DFT results

When Ba2CuWO6 (I4/mmm) (at 300 K) is calculated with DFT (r2SCAN), the lattice thermal conductivity κL is 5.1 W/(m K), the κ_lat without phonon-isotope scattering is 5.1 W/(m K), the phonon thermal conductivity κph in grains of size 100 nm is 3.9 W/(m K), the lattice component of thermal diffusivity is 2.0 mm²/s, the constant-volume heat capacity is 2.50 MJ/(m³ K) and the heat-capacity-weighted anharmonic phonon linewidth as a percentage of frequency is 2.1.